DFT results

According to DFT (r2SCAN), ThRu3C (Pm-3m, #221) has a number of electrons in occupied 2p states per C atom of 3.1 and an occupied C 2p band center relative to the Fermi level of -5.57 eV.
According to DFT (r2SCAN), La5Ni2Au (I4/mcm, #140) has a number of electrons in occupied 5d states per Au atom of 9.5 and an occupied Au 5d band center relative to the Fermi level of -4.74 eV.
At the r²SCAN+rVV10 level, C17H14O6 (P-1) shows a number of electrons in occupied 2p states per C atom of 2.6, an occupied C 2p band centre relative to the VBM of -5.47 eV, a number of electrons in occupied 1s states per H atom of 0.6, an occupied H 1s band centre relative to the VBM of -6.12 eV, a number of electrons in occupied 2p states per O atom of 4.3 and an occupied O 2p band centre relative to the VBM of -4.93 eV.
At the r²SCAN+rVV10 level, MgSb4Se7 (P-3m1, #164) shows a number of electrons in occupied 5s states per Sb atom of 1.9, an occupied Sb 5s band centre relative to the VBM of -8.76 eV, a number of electrons in occupied 5p states per Sb atom of 2.5, a number of electrons in occupied 4p states per Se atom of 4.6 and an occupied Se 4p band centre relative to the VBM of -3.15 eV.